| crystal | space group | case | method | remark | transition level above valence band (+1/0) [eV] | pressure coefficient of the transition level's height above the valence band (+1/0) [meV/GPa] | pressure coefficient of the transition level's depth below the conduction band (+1/0) [meV/GPa] |
|---|---|---|---|---|---|---|---|
| 4H-SiC | P6<sub>3</sub>mc | (F<sub>C</sub>–Sc<sub>Si</sub>) defect complex, ground-state configuration in each charge state | HSE | its two charges lie on unlike sites or axes; not checked against measurements | 1.60 | 7 | -5 |